{"formula": "silver tin telluride Ag₃SnTe₃", "sg": "R3̄, No. 148", "xc": "r²SCAN+rVV10", "ρ_calc [g cm⁻³]": 7.27, "ΔE vs. competing phases [meV atom⁻¹]": 45, "cohesive energy (E_coh) [eV per atom]": 3.04, "density of states at the Fermi level [per eV per atom]": 0.25}
{"formula": "Cu₂SrGeSe₄", "sg": "Ama2, No. 40", "xc": "r²SCAN+rVV10", "ρ_calc [g cm⁻³]": 5.34, "ΔE vs. competing phases [meV atom⁻¹]": 13, "cohesive energy (E_coh) [eV per atom]": 3.94, "experiment": "density 5.279 g/cm³ (orthorhombic, single crystal, from X-ray cell)"}
{"formula": "gallium sulfide Ga₁₁S₁₆", "sg": "P4̄m2, No. 115", "xc": "r2SCAN", "ρ_calc [g cm⁻³]": 4.09, "ΔE vs. competing phases [meV atom⁻¹]": 127, "cohesive energy (E_coh) [eV per atom]": 3.57, "density of states at the Fermi level [per eV per atom]": 0.12}
{"formula": "RbV3O8", "sg": "P21/m", "xc": "r2SCAN", "ρ_calc [g cm⁻³]": 3.66, "ΔE vs. competing phases [meV atom⁻¹]": -9, "cohesive energy (E_coh) [eV per atom]": 5.65}
{"formula": "barium dysprosium nickel oxide BaDy₂NiO₅", "sg": "Immm, No. 71", "xc": "r²SCAN+U", "ρ_calc [g cm⁻³]": 8.12, "ΔE vs. competing phases [meV atom⁻¹]": 5}
{"formula": "LaMnFeSi2", "sg": "P4/nmm", "xc": "r2SCAN", "ρ_calc [g cm⁻³]": 5.73, "ΔE vs. competing phases [meV atom⁻¹]": 13, "cohesive energy (E_coh) [eV per atom]": 4.79, "density of states at the Fermi level [per eV per atom]": 0.41}
{"formula": "silver zirconium fluoride Ag₂ZrF₇", "sg": "C2/c, No. 15", "xc": "r²SCAN+rVV10", "ρ_calc [g cm⁻³]": 6.25, "ΔE vs. competing phases [meV atom⁻¹]": 5, "cohesive energy (E_coh) [eV per atom]": 4.55}
{"formula": "rhenium manganese arsenide ReMn₃As₄", "sg": "Pm, No. 6", "xc": "r2SCAN", "ρ_calc [g cm⁻³]": 8.05, "ΔE vs. competing phases [meV atom⁻¹]": 77, "cohesive energy (E_coh) [eV per atom]": 3.87, "density of states at the Fermi level [per eV per atom]": 0.27}
{"formula": "holmium scandium oxide Ho₃ScO₆", "sg": "R3̄, No. 148", "xc": "r²SCAN+rVV10", "ρ_calc [g cm⁻³]": 7.69, "ΔE vs. competing phases [meV atom⁻¹]": -7}
{"formula": "huntite-type YGa₃B₄O₁₂", "xc": "r²SCAN+rVV10", "ρ_calc [g cm⁻³]": 4.64, "ΔE vs. competing phases [meV atom⁻¹]": 10, "cohesive energy (E_coh) [eV per atom]": 6.25}
{"formula": "Ba3Nb4O12", "sg": "Im-3m", "xc": "HSE06", "ρ_calc [g cm⁻³]": 6.18, "ΔE vs. competing phases [meV atom⁻¹]": 25}
{"formula": "2H-WTe2", "sg": "P63/mmc", "xc": "r²SCAN+rVV10", "ρ_calc [g cm⁻³]": 9.46, "ΔE vs. competing phases [meV atom⁻¹]": 30, "cohesive energy (E_coh) [eV per atom]": 4.55, "experiment": "WTe2 (Pmn21): density 9.43 g/cm³"}